## Si dangling bond with two C back-bonds and one N back-bond near the nitridated SiO2/4H-SiC(11-20) interface, 0.6 Å into the 4H-SiC from interface 1, total charge 0, reaction: Si-H + H′2 → Si-H′ + HH′
HISS results
remark: one path at one site in one model; an end point may not be fully relaxed; the path dips below its start; the same calculation in HSE06 missed its lab check
barrier for the forward reaction: 2.33 eV
energy change of the reaction (products minus reactants): 0.33 eV

## Si dangling bond back-bonded to three O atoms near the SiO2/Si(110) interface, 4.3 Å into the amorphous SiO2 from interface 2, total charge 0, reaction: Si• + HF → Si-F + H
LC-ωPBE results
remark: one path at one site in one model; the released atom ends up bonded, not free; may include a change elsewhere in the stack; the reactants have a lower arrangement; not checked against measurements
barrier for the forward reaction: 0.64 eV

## an O vacancy near the interface of SiO2 on Si0.75Ge0.25(001) strained to Si, 0.1 Å into the amorphous SiO2 from interface 1, total charge 0, reaction: Si-Si + H2 → Si-H + H-Si
HSE results
remark: one path at one site in one model; not checked against measurements
barrier for the forward reaction: 2.14 eV
barrier height for the reverse reaction: 2.77 eV
energy change of the reaction (products minus reactants): -0.63 eV

## vacant O site near the boundary between non-crystalline SiO2 and non-crystalline InGaZnO4 (model 2), 2.3 Å into the amorphous InGaZnO4 from interface 1, total charge +1, reaction: H in the O vacancy → the vacancy + H on a nearby anion
HSE results
remark: one path at one site in one model; may include a change elsewhere in the stack; not checked against measurements
barrier for the forward reaction: 1.51 eV